Computed values

ZrGe2O6 in C222, orthorhombic / rigid-ion Morse (force field) / average volume per atom: 20.2 Å^3/atom